Calculated properties

Within r2SCAN+rVV10, Fm-3m BaF2(111) on Fm-3m TiC(100) (remark: an idealized interface; this method failed its lab check) is found to have an ion-clamped inverse interfacial capacitance Ci⁻¹ of 1.8 m²/F and an added EOT (electronic response only) of 0.6 Å.